First-principles data

When the (111) surface of AuCu3-type YIn3 in Pm-3m (10.7 Å film) is calculated with PET-OMAD-S (machine-learned potential), the surface energy is 0.77 J m-2. We ran DFT-PBE on a (100)-oriented surface of Hf$_5$ZrN$_6$ (hafnium zirconium nitride) in No. 12 (9.7 Å thin film) and found that its surface energy is 2.69 J m-2. We ran SevenNet-0 (machine-learned potential) on the (001) surface of Au in Fm-3m (6.1 Å film) and found that its surface energy is 0.95 J m-2. As measured, Au (fcc, Fm-3m) has a mean surface energy of 1.4 J/m² (solid surface tension). When a (10$\bar{1}$0)-oriented surface of TiMoN$_2$ (titanium molybdenum nitride) in No. 164 (4.9 Å thin film) is calculated with SevenNet-0 (machine-learned potential), the surface energy is 1.14 J m-2. When the (001) surface of LiAlO2 in P41212 (7.8 Å film) is calculated with DFT (LDA) (remark: doubtful: it includes the strain energy of another functional's geometry), the surface energy is 1.84 J m-2. When a (111)-oriented surface of Li$_2$O (lithium oxide) in No. 225 (8.0 Å thin film) is calculated with rigid-ion Morse (force field), the surface energy is 0.65 J m-2. We ran DFT-PBEsol on an AlNO$_4$(100) slab in No. 4 (11.6 Å thin film) and found that its surface energy is -0.83 J m-2. When a (11$\bar{2}$0)-oriented surface of TiMoC (titanium molybdenum carbide) in No. 156 (7.5 Å thin film) is calculated with PET-OMAD-S (machine-learned potential), the surface energy is 3.32 J m-2.